First-principles data

LAK on r2SCAN geometries gives an O atom (bonded to 1 In and 2 Ga at 1.82 to 2.11 Å) (the lower in coupling of 2 such) in a-InGaO (In:Ga = 1:5) (quenched sample no. 6, free of defects) (remark: such values missed their lab check; a learned potential made the glass) an oxygen-17 quadrupolar coupling C_Q of 4.35 MHz. r2SCAN meta-GGA predicts that an O atom (bonded to 1 Ga and 3 Zn; 3.68 Å from the defect) at an O vacancy with one H 2.2 Å away (charge -1; as H on metal; the missing O was bonded to 1 Ga and 3 Zn; the metals nearest to the vacant site are Ga at 1.5 Å, Zn at 1.7 Å, Zn at 1.8 Å, Zn at 2.0 Å and Ga at 3.3 Å) in a-GaZnO (Ga:Zn = 1:1) (remark: such values missed their lab check; a learned potential made the glass; metals trap two of the electrons) has an oxygen-17 quadrupolar coupling C_Q of 1.70 MHz and an EFG asymmetry parameter η of 0.84. r2SCAN meta-GGA gives an O atom (bonded to 1 In, 2 Ga and 1 Zn; 3.68 Å from the defect) at an O vacancy (charge +2; the missing O was bonded to 2 Ga and 1 Zn; nearest metals Ga at 2.0 Å, Ga at 2.3 Å, Ga at 2.6 Å, Zn at 2.7 Å and In at 3.4 Å) in amorphous In-Ga-Zn-O (In:Ga:Zn = 1:4:1) (remark: such values missed their lab check; a learned potential made the glass; includes a lasting rearrangement of the glass) an oxygen-17 quadrupolar coupling C_Q of -2.26 MHz and an EFG asymmetry parameter η of 0.84. LAK on r2SCAN geometries gives an O atom (bonded to 2 Ga and 1 Zn; 2.98 Å from the defect) at interstitial H (charge +1; as a hydroxyl; nearest metals Ga at 2.4 Å, Zn at 2.5 Å, Ga at 3.0 Å, Ga at 3.1 Å and Ga at 3.2 Å) in a-GaZnO (Ga:Zn = 5:1) (remark: such values missed their lab check; a learned potential made the glass) an oxygen-17 quadrupolar coupling C_Q of 5.35 MHz. LAK on r2SCAN geometries predicts that an O atom (bonded to 2 Ga and 1 Zn; 3.82 Å from the defect) at interstitial H (charge -1; as a hydroxyl; nearest metals Ga at 2.5 Å, Zn at 2.5 Å, Zn at 2.6 Å, Ga at 2.7 Å and In at 2.9 Å) in amorphous In-Ga-Zn-O (In:Ga:Zn = 1:3:2) (remark: such values missed their lab check; a learned potential made the glass; metals trap two of the electrons, and in HSE06 such forms are almost never as stable as charge +1; includes a lasting rearrangement of the glass; the sign means little, as η is near 1) has an oxygen-17 quadrupolar coupling C_Q of 5.26 MHz. LAK on r2SCAN geometries predicts that an O atom (bonded to 2 In and 1 Ga at 1.80 to 2.25 Å) in amorphous In-Ga oxide (In:Ga = 1:2) (defect-free, quenched sample 6) (remark: such values missed their lab check; a learned potential made the glass) has an oxygen-17 quadrupolar coupling C_Q of 4.22 MHz. r2SCAN meta-GGA gives an O atom (bonded to 2 In and 2 Zn; 3.42 Å from the defect) at an O vacancy (charge +2; the missing O was bonded to 3 In and 1 Zn; nearest metals Zn at 1.3 Å, In at 2.3 Å, In at 2.4 Å, In at 2.9 Å and Zn at 3.2 Å) in amorphous In-Zn oxide (In:Zn = 5:1) (remark: such values missed their lab check; a learned potential made the glass; includes a lasting rearrangement of the glass) an oxygen-17 quadrupolar coupling C_Q of 2.49 MHz and an EFG asymmetry parameter η of 0.29. HSE06 on r2SCAN geometries predicts that an O atom (bonded to 2 Ga and 1 Zn; 3.54 Å from the defect) at interstitial H (charge +1; as a hydroxyl; nearest metals Ga at 2.5 Å, In at 2.6 Å, In at 2.8 Å, In at 2.8 Å and In at 3.1 Å) in amorphous In-Ga-Zn-O (In:Ga:Zn = 2:3:1) (remark: such values missed their lab check; a learned potential made the glass) has an oxygen-17 quadrupolar coupling C_Q of -4.36 MHz. r2SCAN meta-GGA gives an O atom (neighbours Zn at 2.01 Å (which has 4 O), In at 2.09 Å (4 O), In at 2.24 Å (5 O), In at 2.28 Å (6 O); 2.61 Å from the defect) at an O vacancy (charge 0; the missing O was bonded to 3 In and 1 Zn; nearest metals Zn at 1.6 Å, In at 2.1 Å, In at 2.3 Å, In at 2.8 Å and In at 2.9 Å) in amorphous In-Ga-Zn-O (In:Ga:Zn = 5:1:6) (remark: such values missed their lab check; a learned potential made the glass) an oxygen-17 quadrupolar coupling C_Q of 3.02 MHz and an EFG asymmetry parameter η of 0.89. r2SCAN meta-GGA gives an O atom (bonded to 2 In and 2 Zn; 3.53 Å from the defect) at interstitial H (charge +1; as a hydroxyl; nearest metals Zn at 2.3 Å, Zn at 2.4 Å, Zn at 2.5 Å, Zn at 2.8 Å and In at 3.3 Å) in amorphous In-Zn oxide (In:Zn = 1:3) (remark: such values missed their lab check; a learned potential made the glass; includes a lasting rearrangement of the glass) an oxygen-17 quadrupolar coupling C_Q of 2.88 MHz and an EFG asymmetry parameter η of 0.70. LAK on r2SCAN geometries gives an O atom (bonded to 3 In and 1 Zn; 3.50 Å from the defect) at an O vacancy holding one H (charge +1; as H on metal; the missing O was bonded to 3 In and 1 Zn; nearest metals Zn at 1.8 Å, In at 2.2 Å, In at 2.3 Å, In at 2.8 Å and In at 2.9 Å) in a-InZnO (In:Zn = 1:1) (remark: such values missed their lab check; a learned potential made the glass) an oxygen-17 quadrupolar coupling C_Q of 2.91 MHz. r2SCAN meta-GGA gives an O atom (bonded to 2 Ga and 1 Zn; 3.64 Å from the defect) at an O vacancy holding one H (charge +1; as H on metal; the missing O was bonded to 2 Ga and 1 Zn; nearest metals Ga at 1.7 Å, Zn at 1.8 Å, Ga at 3.0 Å, Zn at 3.3 Å and Ga at 3.5 Å) in a-GaZnO (Ga:Zn = 2:1) (remark: such values missed their lab check; a learned potential made the glass) an oxygen-17 quadrupolar coupling C_Q of 5.54 MHz and an EFG asymmetry parameter η of 0.66.